Simulation summary

gas-phase dissociative ionization e⁻ + Hf(OMe)4(OH2) → Hf(OMe)4 + H2O⁺ + 2 e⁻ by ωB97M-V//ωB97X-D3(BJ) (remark: not checked against measurements) => thermochemical threshold at 0 K 12.91 eV
an isolated pair of neutral Rb and Y atoms, lowest electronic state found, relative to the separate atoms by scalar-relativistic MP2 (remark: not checked against measurements) => interaction energy at a separation of 0.3 Å 9122.8 eV, interaction energy at a separation of 0.5 Å 2264.2 eV, interaction energy at a separation of 0.6 Å 1218.8 eV, interaction energy at a separation of 0.7 Å 720.3 eV, interaction energy at a separation of 0.8 Å 458.1 eV, interaction energy at a separation of 0.9 Å 303.5 eV
a-InGaZnO4, Zn atom (bonded to 4 O; 3.75 Å from the defect) at an O vacancy holding one H (charge +1; as H on metal; the missing O was bonded to 1 In, 1 Ga and 1 Zn; nearest metals Ga at 1.7 Å, Zn at 2.1 Å, In at 2.3 Å, Zn at 2.8 Å and Zn at 3.0 Å) by r²SCAN (remark: such values missed their lab check; a learned potential made the glass) => ⁶⁷Zn quadrupole coupling C_Q (eQV_zz/h) 12.7 MHz, asymmetry parameter of the nuclear quadrupole interaction 0.79
nickel monosilicide in No. 62, Li in solid solution, chemical-potential range limited by precipitation of the pure elements or by vacancies forming spontaneously, without other compounds as competing phases by RPBE on r²SCAN geometries (remark: not checked against measurements) => equilibrium activation energy for diffusion by the interstitial mechanism, relative to its most stable site (Ni-rich limit) 3.22 eV, equilibrium activation energy for diffusion by the interstitial mechanism, relative to its most stable site (Si-rich limit) 2.29 eV
dissociation of adsorbed SiHCH3 into adsorbed CH3 and SiH on Si-terminated ZrSi2(021) (lattice parameters c < a < b) by harmonic transition-state theory on optB88-vdW//rev-vdW-DF2 (remark: the same calculation in rev-vdW-DF2 missed its lab check on barriers) => log10 of the forward rate constant in s⁻¹ at 200 °C -3.1, log10 of the forward rate constant in s⁻¹ at 300 °C -0.3, log10 of the forward rate constant in s⁻¹ at 400 °C 1.6, 300 °C reverse rate constant per site at unit coverages, log10(k/s⁻¹) -3.8
clean Si(001)-2×1, band of the symmetric Ge-Si stretch of SiH2 bonded to two Ge (one mode per cell) at the reacting site after the step SiH2(g) → SiH2* (at the two atoms of one dimer (bare Ge and bare Ge)), 2.4 nm² cell by r²SCAN+rVV10 (remark: not checked against measurements; this method's intensities are noisy on Si and Ge, and weak ones by twofold or more; the product may have lower forms) => infrared intensity per cell for polarization perpendicular to the surface 0.6 km/mol
Mo at the (10-11)[1-210] symmetric tilt grain boundary in hcp Ru, substituting for Ru, 1.52 solute atoms per nm² by PBEsol + Landauer transport (remark: the same calculation in r2SCAN missed its lab check on pure metals' clean boundaries; may not be converged) => ΔRA relative to the clean boundary 0.031 fΩ m², specific resistance (resistance × area) 0.314 fΩ m², mean electron reflectivity 33.7 %, G/A (Landauer) 1.072 ×10¹⁵ S/m²
gas-phase dissociative ionization e⁻ + SiCl2(SMe2) → SiCl(SMe2) + Cl⁺ + 2 e⁻ by PBE0-D3(BJ)//ωB97X-D3(BJ) (remark: not checked against measurements) => thermochemical threshold at 0 K 17.18 eV
OH/H-terminated Si0.5Ge0.5(100) (OH on Si and H on Ge in each dimer, alternating sides of the row), etch step (*Ge)(*GeH)(*Si)Si(OH) + H2O(g) → (*Ge)(*Si)Si(OH)2 + *GeH2 (H2O breaking the Si-Ge dimer bond), Si site, nearest neighbors before the step: O 1.66 Å, Si 2.36 Å, Ge 2.40 Å, Ge 2.46 Å, bond broken: 2.46 Å, cell area: 1.22 nm² by transition-state theory on rev-vdW-DF2//r²SCAN+rVV10 (remark: r2SCAN+rVV10 missed its lab check on barriers; one random arrangement of the alloy) => common logarithm of the rate in s⁻¹ per empty site for crossing the barrier from the gas at 1 Torr and 25 °C -9.8, common logarithm of the rate in s⁻¹ per empty site for crossing the barrier from the gas at 1 Torr and 250 °C -4.6, common logarithm of the rate in s⁻¹ per empty site for crossing the barrier from the gas at 1 Torr and 600 °C -1.7, log10 k (k in s⁻¹, reaction from the adsorbed state, 25 °C) -9.6, log10 k (k in s⁻¹, reaction from the adsorbed state, 250 °C) -0.3, log10 k (k in s⁻¹, reaction from the adsorbed state, 600 °C) 4.6
fcc Rh(100) with a thin melt-quenched Ta overlayer, 26 atoms/nm² layer, averaged over 2 samples, 116 Å² surface cell by PBEsol + Boltzmann transport (remark: the same calculation in r2SCAN missed its lab check; a learned potential made the layer; so thin a layer can crystallize, which makes the result depend on the cell) => 1 − p, with p the Fuchs specularity parameter (0 for specular reflection) 0.734, excess resistivity × film thickness per surface, thick-film limit 4.92 μΩ cm nm
gaseous CoMe(CO)2⁺, doublet, cation of: dicarbonyl(methyl)cobalt by ωB97X-D3(BJ) (remark: a ground state's spin is unsure) => energy of zero-point vibrations 1.391 eV
GaRu in No. 221, APB on (112), 1/2[11-1] shift, after a sideways translation away from the ideal geometry by LDA on r²SCAN geometries (remark: the same calculation in r2SCAN missed its lab check) => fault energy per unit area 624 mJ/m²
molybdenum in No. 229, freestanding 1.1 nm (100) film, thickness: 7 atomic layers, adsorbate: N (ordered, top side only), coverage: 10.1 atoms/nm² by PBEsol on rescaled r²SCAN geometries (remark: this method missed its lab check on elements' work functions) => average work function of the top and bottom surfaces 3.83 eV
gas-phase reaction Al(CH3CH(CH2)CH3)2(Me-amd) → AlH(CH3CH(CH2)CH3)(Me-amd) + CH3C(CH2)CH3, Me-amd: N,N'-dimethylacetamidinate by PBE0-D3(BJ) (remark: not checked against measurements) => molar enthalpy of reaction at 298 K 111.7 kJ mol⁻¹, reaction entropy at 298 K and 1 bar 182 J/(mol K)
free pair of neutral gold and bismuth atoms, energetically lowest electronic state obtained by scalar-relativistic r²SCAN => HOMO level at 1 Å separation -6.69 eV, HOMO level at 1.1 Å separation -6.37 eV, HOMO level at 1.2 Å separation -5.65 eV, HOMO level at 1.3 Å separation -5.04 eV, HOMO level at 1.4 Å separation -5.27 eV, HOMO level at 1.5 Å separation -5.52 eV
180°-twisted (antiparallel) PtS2 bilayer whose stacking slides from AbC AcB to AbC BaC, biaxial strain of -4%, stacking sequence read from the bottom up, capital letters denote anions by r²SCAN+rVV10 (remark: not checked against measurements) => Frenkel-Kontorova shear soliton energy 0.774 eV/nm, FK-model line energy of a tensile stacking boundary 1.355 eV/nm, width of a tensile domain wall in the Frenkel–Kontorova model 6.17 nm